DFT results

* α-cristobalite SiO₂(101) terminated by 4.9 non-geminal single silanol groups per nm², reaction O-HfCl3* + NH3 → O-HfCl2(NH2)* + HCl (co-reactant's ligand exchange; following O-H* + HfCl4 → O-HfCl3* + HCl; the grafted Hf is bonded to one O and one OH of the surface), 1.63 nm² surface cell: HSE06-D3(BJ)//r2SCAN+rVV10 (remark: r2SCAN+rVV10 missed its lab check on barriers; the saddle may be that of another motion) activation barrier relative to the adsorbed state 1.84 eV, ΔE‡ measured from the infinitely separated reactants 0.63 eV, reverse barrier from the adsorbed products 0.11 eV, energetic span of the reaction path, desorption included (largest rise from any state to a later one) 2.10 eV
* otherwise H-terminated Si(001)-(2×1), reaction GeH3CH3(g) → GeH2CH3* + H* (dissociative adsorption) at the two atoms of one dimer (bare Si and bare Si), 2.36 nm² surface cell: HSE06-D3(BJ)//r2SCAN+rVV10 with a ωB97M-V cluster correction (remark: r2SCAN+rVV10 missed its lab check on barriers) activation barrier relative to the adsorbed state 0.38 eV, ΔE‡ measured from the infinitely separated reactants -0.18 eV, activation energy for the back reaction 2.47 eV